Simulation summary

[RPBE//rev-vdW-DF2] reaction NiCp(NO)* → Ni(Cp)* + NO* on Ni-terminated δ-Ni2Si(100) (axes b < a < c) precovered with 3.8 Cl per nm², A = 1.05 nm² (remark: the layer rearranges into a higher form than its reference, and a lower one may exist): ETS relative to the gas-phase reactant = -0.05 eV, transition-state energy relative to that on the clean surface, both referenced to the gas phase = 0.84 eV
[RPBE//rev-vdW-DF2] breakdown of Mo(PF₃)₆* into Mo(PF₃)₅* and PF₃* on an Mo(110) surface carrying a preadsorbed H layer of 4.6 atoms per nm², A = 1.75 nm² (remark: any barrier to entering the layer is left out; only an estimate, as no saddle converged): ETS relative to the gas-phase reactant = 1.20 eV
[DD-r2SCAN] rutile tin dioxide [P4₂/mnm, tetragonal], carbon-on-oxygen substitution, net spin moment: 0 μB for charge +6, 1 μB for charge +5 (remark: it has rearranged away from the named sites; the same atoms are lower as another defect; one charge is never the lowest (negative U); an unsure charge correction; from an extrapolated curve; such barriers missed their lab check, and real ones can be far lower): classical electron capture barrier at charge +6 from the configuration coordinate diagram = 0.51 eV, activation barrier for capture of an electron at charge +6, Marcus model = 0.36 eV, Marcus-theory energy barrier to hole capture, initial charge +5 = 0.28 eV
[RPBE on rescaled r2SCAN geometries] tetragonal Al1 N2 Ti1 [I4₁/amd, tetragonal], bromine trapped by the nitrogen vacancy, Br next to 3 Al, 3 Ti and 10 N (remark: not checked against measurements; the small cell strains the interstitial, raising its energy): vacancy trapping energy of interstitial bromine neglecting zero-point energy (positive when trapping is favorable) = 5.50 eV, Br–vacancy binding energy (relative to interstitial Br, positive for attraction, with r2SCAN ZPE correction) = 5.50 eV
[r2SCAN on r2SCAN+rVV10 geometries] amorphous HfO₂ surface with OH at an areal density of 6.7 nm⁻², Si atom (in CH3Cl2Si; bonded to C and 2 Cl, and to O of the surface) of reacted SiMeCl3 (split into CH3Cl2Si (on O) and Cl (on Hf)), at a coverage of 0.84/nm² (remark: one small patch, and a learned potential made the glass; other products may be lower): Q_Bader of Si (ground state) = 2.94 e, Bader charge on Si in the core-hole state, including the charge of the hole = 2.44 e, core-hole-induced increase in the adsorbate's Bader electron count (overestimates CT) = 0.28
[PBEsol on r2SCAN+rVV10 geometries] freestanding (101)-oriented ZrO₂ thin film 8 cation layers thick, cut from the ferroelectric orthorhombic Pca2_1 phase, ε_biaxial = +1.5%, bare slab, polar axis ∥ [001] (remark: not checked against measurements; it may have no barrier to the lower form; only metastable): vacuum level of the positively polarized surface relative to the negatively polarized surface = -1.06 eV
[r2SCAN+rVV10] hydroxylated hexagonal La₂O₃(0001) surface with 10.0 OH/nm², band of the O-H stretch of OH bonded to three La (the higher in wavenumber of 2 such; 3 modes per cell) at the reacting site before the step O-H* + MoO2Cl2 → O-MoO2Cl* + HCl, simulation cell of 1.2 nm² (remark: not checked against measurements; one of several forms of this termination): surface-normal component of the infrared intensity per cell = 21 km/mol
[r2SCAN ΔSCF on HSE06 geometries] Al₂SiO₅/GaN(0001) stack, Ga atom (bonded to 1 F at 1.84 Å and 3 N at 1.92 to 1.94 Å; bonded to the added F; 1.0 Å into the GaN from the interface at the Ga face (0001) of GaN) at a Ga dangling bond (backed by three N) with added F (charge 0; 0.2 Å into the GaN from the interface at the Ga face (0001) of GaN) in a stack (remark: atoms' shifts narrowly missed their lab check; one small model of the interface): Ga 2p XPS peak shift towards higher binding energy from the mean peak position inside defect-free GaN = 0.51 eV
[PBEsol ΔSCF on r2SCAN+rVV10 geometries] bare Co(0001), surface Co atom (bonded to 9 Co, and to C and Ga of the adsorbate; 0.2 Å above the adsorbate-free surface's top heavy atom) beside intact adsorbed GaMe3, coverage 1.19 per nm² (remark: its lab check passed, but had no case like this; its calibration, in a metal, may not carry over; at best metastable, as a reacted form is lower; about the mean of a spin-split line): Co 2p3/2 binding energy (referenced to the Fermi level, calibrated to one measured line) = 778.18 eV
[optB86b-vdW on r2SCAN geometries] NbN [P-6m2], Ir migration by the interstitial mechanism (remark: not checked against measurements): in-plane migration barrier, (001) plane = 1.83 eV, upper bound on the migration barrier for three-dimensional diffusion = 2.80 eV, formation energy of the highest transition state for Ir migration, referenced to bulk Ir = 13.01 eV
[RPBE ΔSCF on r2SCAN+rVV10 geometries] clean Cu(110) surface, C atom (in C2H5Zn; bonded to 2 H, C and Zn) of the adsorbed product of the step ZnEt2 → ZnEt* + Et*, at a coverage of 0.93/nm² (remark: not checked against measurements; the product may have lower forms): core-level C 1s binding-energy shift (relative to C bonded to 2 H, C and Zn in gaseous ZnEt2, after adding the adsorbate-free surface's work function) = -2.08 eV
[rev-vdW-DF2] the reaction AlCl3* → AlCl2* + Cl* on Al-terminated θ-CuAl2(001) precovered with 2.2 dmap per nm², 1.83 nm² cell, dmap: 1-dimethylamino-2-propoxide (remark: this method missed its lab check on clean surfaces' barriers; the layer rearranges into a higher form than its reference, and a lower one may exist): ETS relative to the gas-phase reactant = -1.45 eV
[r2SCAN-D4/SMD//B3LYP-D4] splitting of the silicon model compound SiH(SiH₃)₂-SiH₃ at the Si-Si bond by the OH⁻ anion in water, 3 additional explicit H₂O, etchant at 1 mol L⁻¹, associative reaction path (remark: this method missed its lab check; the change with temperature is unreliable): log10 of the Eyring rate constant per bond (s⁻¹) at 80 °C and 1 M etchant = 2.7
[HSE06] tetragonal strontium titanate [I4/mcm, tetragonal], cobalt-on-titanium substitution, charge -2, spin 3/2, about Ci symmetry, nucleus: O with 1 Ti at 1.81 Å, 1 Co at 2.05 Å and 4 Sr at 2.70 to 2.79 Å, 2.05 Å from the atom with the most spin, mean of 6 alike (remark: some of the distortion may be the host's own): principal component of A(¹⁷O) with the smallest absolute value = -13.3 MHz, ¹⁷O HFC principal value Aii (second largest in magnitude) = -14.2 MHz, principal component of A(¹⁷O) with the largest absolute value = -20.1 MHz, A_iso^core(¹⁷O) = 1.44 MHz
[r2SCAN+rVV10] Sr,Nb-codoped polar orthorhombic ZrO₂ (Pca2₁) with 6.25% Sr and 12.5% Nb on the cation sites, fully relaxed, single Zr₂₆Nb₄Sr₂O₆₄ SQS: εr^S (static, mean) = 30.0, static dielectric tensor component ε11 at fixed strain, with 1 along the long axis a = 23.2, low-frequency dielectric constant along [010], clamped cell = 33.8, polar-axis (c) static dielectric constant, strain-clamped = 33.0
[rev-vdW-DF2//r2SCAN+rVV10] Ru(0001) clean surface, reaction Ru(EtCp)2 → Ru(EtCp)* + EtCp* (dissociative adsorption), surface supercell of 1.01 nm² (remark: r2SCAN+rVV10 missed its lab check on barriers; a higher saddle may lie on the way; crowded by its periodic images; the saddle covers only a later part of the step; the saddle covers only part of the step): reverse barrier height Eb,rev = 1.52 eV
[ωB97M-V/SMD//B3LYP-D4 with 12 explicit outer waters] aqueous speciation reaction [Hf(OH)₄(H₂O)₂] + C₇H₆O₂ = [Hf(C₇H₅O₂)(OH)₃(H₂O)₂] + H₂O, ligand, in any protonation state: benzoate (remark: not checked against measurements, and ωB97M-V/SMD's mean absolute error on binding constants is 2.5 log units): log K at 25 °C = 7.1, standard Gibbs energy of reaction (ΔrG°) at 25 °C = -40.4 kJ mol⁻¹
[LDA] Zn₀.₆₇Mg₀.₃₃O:Ga with compensating cation vacancies, layered hexagonal with the layers fixed flat, cation-site fractions 4.17% Ga and 2.08% vacant, fully relaxed, single Zn₂₉Mg₁₆Ga₂O₄₈ SQS (remark: not checked against measurements): relative energy with respect to the wurtzite phase = 31.0 meV per formula unit
[DD-RSH-CAM] ScAl7N8 [Cm], Re on Al's site, an ordered alloy, on the 2a site with 4 N neighbours at a mean 1.91 Å (remark: a charge may not be stable): lower end of the stable charge-state range = -3 e
[PBEsol ΔSCF on HSE06+D3(BJ) geometries] a-HfO₂/1L-MoS₂ heterostructure, added Cl atom (bonded to 3 Mo at 2.45 to 2.46 Å; 1.5 Å into the monolayer MoS2 from the interface) at Cl on S's site with added H (charge +2; 0.6 Å into the monolayer MoS2 from the interface) in a stack (remark: atoms' shifts narrowly missed their lab check; one small model of the interface): Cl 2p3/2 binding energy referenced to the valence band maximum of monolayer MoS₂, single-line calibrated = 199.71 eV
[RPBE] hexagonal beryllium (Be) [P6₃/mmc, hexagonal], tensile loading in the [2-1-10] direction, uniaxial stress state (remark: the same calculation in r2SCAN missed its lab check): theoretical tensile strength, taken at the first true-stress peak = 20.7 GPa
[optB86b-vdW on r2SCAN geometries] cubic Al1 Mo3 [Pm-3n, cubic], vacancy-mediated migration of chromium, Mo-site substitutional–vacancy pair, vacancy also on the Mo site (remark: not checked against measurements; an upper bound; activation energies built on it missed their lab check): migration barrier in all three dimensions = 3.02 eV, energy of the highest solute–vacancy exchange transition state above the lowest-energy solute–vacancy pair = 2.91 eV
[binary-encounter-Bethe (BEB) theory on G0W0 levels//ωB97X-D3(BJ)] gaseous SbMe2(NEt2), name: (diethylamido)dimethylantimony (remark: not checked against measurements): total ionisation cross section σ_ion for 8 eV electrons = 0.0127 Å², total ionisation cross section σ_ion for 10 eV electrons = 0.722 Å², total ionisation cross section σ_ion for 12 eV electrons = 1.83 Å², total ionisation cross section σ_ion for 15 eV electrons = 4.61 Å², total ionisation cross section σ_ion for 20 eV electrons = 10.7 Å², total ionisation cross section σ_ion for 30 eV electrons = 19.0 Å²
[PBEsol on HSE06 geometries] alpha-Al2O3 [R-3c], C on O's site next to Ga on Al's site, charge +1, spin 1/2, about C1 symmetry, nucleus: Ga with 5 O at 1.89 to 2.11 Å and 1 C at 2.01 Å, part of the defect, 2.01 Å from the atom with the most spin (remark: this charge is never the stable one): e²qQ/h for ⁶⁹Ga = -26.9 MHz, Voronoi spin population of the atom = 0.030 electrons
[HSE06 (relaxed in HSE06)] a-In-Ga-O (In:Ga = 2:1) containing an Cl_i defect, site-averaged, Fermi level at the conduction band minimum (n-type limit), ½Cl₂ reference (remark: a learned potential made the glass; not checked against measurements): E_f (q = -1) = -0.29 eV
[harmonic transition-state theory on optB88-vdW//rev-vdW-DF2] dissociation of adsorbed SiH₂I₂ into SiH₂I* and I* on Si-terminated NbSi₂(10-12) bearing 3.9 N(CH₃)₂ per nm², A = 1.53 nm² (remark: the same calculation in rev-vdW-DF2 missed its lab check on clean surfaces' barriers; the layer rearranges into a higher form than its reference, and a lower one may exist; any barrier to entering the layer is left out; only an estimate, as no saddle converged): log10 of the probability of reaction per impinging gas molecule at 300 °C, provided the layer does not block it = -7.8
[HSE06 (partly with r2SCAN force constants) + T-matrix] wurtzite aluminum nitride, gadolinium-on-aluminum substitution, zero net charge (remark: not checked against measurements): frequency of the lowest phonon-scattering resonance, sharp or broad, determined from scattering phase shifts = 2.9 THz
[r²SCAN] amorphous In-Ga-Zn oxide (In:Ga:Zn = 10:1:1), In atom (bonded to 5 O; 3.62 Å from the defect) at an O vacancy (charge 0; the missing O was bonded to 3 In and 1 Ga; nearest metals Ga at 1.5 Å, In at 2.2 Å, In at 2.2 Å, In at 2.8 Å and In at 3.6 Å) (remark: not checked against measurements; a learned potential made the glass; the structure isn't a minimum in HSE06; includes a lasting rearrangement of the glass; with the core hole its sign may differ): initial-state contribution to the In 1s binding energy shift from the average over In atoms in the defect-free film = -0.19 eV, In 1s BE shift (initial state only, same atom, defective minus pristine) = -0.03 eV
[r²SCAN] Ca-doped GaN (P63mc, 1.39% of Ga sites substituted, 6.1×10²⁰ cm⁻³), periodically doped with neutral impurities, r2SCAN cell parameters from before doping, excluding SOC (remark: not checked against measurements; its carriers are neither clearly free nor bound): total magnetization per dopant atom = 0.75 μ_B, local magnetic moment of Ca = 0.02 μ_B, magnetic moment on the neighbours of Ca = 0.26 μ_B
[DLPNO-CCSD(T)/CBS//B3LYP-D4 plus ωB97M-V/SMD solvation with no outer waters] [MoO₄]2- + C₆H₆O₃ = [MoO₃(C₆H₅O₃)(OH)]2- (aqueous), ligand, in any protonation state: maltolate (remark: not checked against measurements, and ωB97M-V/SMD's mean absolute error on binding constants is 9.3 log units): log K at 25 °C = -3.8
[HSE06] SiO₂ layer on Si₀.₇₅Ge₀.₂₅(001) strained to match silicon in-plane, Si dangling bond (backed by two Si and one Ge, a model of the Pb1 centre) with added O near the interface, within Si₀.₇₅Ge₀.₂₅, 1.0 Å from interface no. 1 (remark: one site in one model; one charge is only metastable; a lower structure may be missing; the passivant also bonds to other atoms; its rebonding leaves an atom further out short of a bond; its depth differs with its charge; this method missed its lab check): +1/0 CTL relative to the Si₀.₇₅Ge₀.₂₅ VBM = -0.02 eV
[PBEsol] c-boron nitride, silicon interstitial defect, at the lowest point of the migration energy curve (remark: not checked against measurements): minimum principal component of the elastic dipole tensor for q = 0 (positive = expansive) = 25.8 eV, intermediate principal elastic dipole component, charge 0 (sign convention: positive = expansive) = 37.9 eV, P1 in the 0 charge state (elastic dipole principal values ordered P1 ≥ P2 ≥ P3, positive for dilatation of the crystal) = 64.4 eV